Simulation summary

Al2Sc2InYN6 in C2 by r2SCAN (remark: doubtful: it includes the strain energy of another functional's geometry) → E_f -1.39 eV/atom
BiSbSeTe2 in P21/m, 2D slab, 1 ML by MACE-MPA-0+D3(BJ) (machine-learned potential) → E_f -0.16 eV/atom
FeB-type titanium monosilicide by RPBE (remark: doubtful: it includes the strain energy of another functional's geometry) → E_f -0.73 eV/atom [measured: formation enthalpy = -164.6 kJ/mol (298 K)]
CdSiCl6 in R3 by rev-vdW-DF2 → E_f -1.18 eV/atom